DFT results

According to r2SCAN meta-GGA, SrPbTc2O6 in R32 has a ρ_calc of 7.79 g/cc, an energy above the lowest-energy combination of other phases of 6 meV per atom and a cohesion energy of 5.38 eV per atom.
At the r2SCAN meta-GGA level, Sc2V5Co6Sn2Sb5 in I-4m2 shows a heat of formation of -0.34 eV per atom.
At the r2SCAN meta-GGA level, MnSiN2 in I-42d shows a B_0 of 195 GPa.
According to r2SCAN meta-GGA, YVCo3 in Pmmn has a heat of formation of -0.08 eV per atom.
At the r2SCAN+U level, Cu3NiO5 in C2/m (remark: the magnetic order is undecided) shows a site magnetic moment (max.) of 1.51 Bohr magnetons, a μ_0M_s of 0.00 T and an absolute spin polarisation at the Fermi level of 100 %.
At the r2SCAN meta-GGA level, Y2Zr5O10N2 in P-1 shows a mean atomic volume of 12.7 Å3/atom.
At the HSE06 hybrid DFT level, CoGeS3 in Cc shows a theoretical E_g (direct) of 2.43 eV.
According to r2SCAN meta-GGA, BeZnGe2As4 in I-42m has a B_0 of 74 GPa.
According to r2SCAN meta-GGA, Li2Cu2O3 in I4/mmm has a mean atomic volume of 9.0 Å3/atom.
At the r2SCAN+rVV10 level, CuMgMnPtSe4 in P3m1 (remark: the magnetic order is undecided) shows a site magnetic moment (max.) of 4.27 Bohr magnetons, a μ_0M_s of 0.30 T, an absolute spin polarisation at the Fermi level of 82 % and a min(E_non-FM) − E_FM of 2 meV per magnetic atom.
According to r2SCAN meta-GGA, Sr2Mg3O5 in C2/m has a theoretical E_g (direct) of 4.02 eV.
At the r2SCAN meta-GGA level, Y2Be2ZrO7 in C2/c shows a B_0 of 159 GPa.
According to r2SCAN meta-GGA, the (10-1) Cs3Au3Bi2 surface in P21/m has an ionization energy of 2.37 eV.
According to DFT (PBEsol), the (11-21) Cr2Ru3Al surface in P-3m1 has a surface energy γ of 2.92 J/m2.
According to r2SCAN+U, MnInO2(BO3) in P-1 has a ρ_calc of 5.43 g/cc and an energy above the lowest-energy combination of other phases of 63 meV per atom.
At the r2SCAN meta-GGA level, NaZnAlN2 in P21/c shows a ρ_calc of 4.03 g/cc and a cohesion energy of 3.87 eV per atom.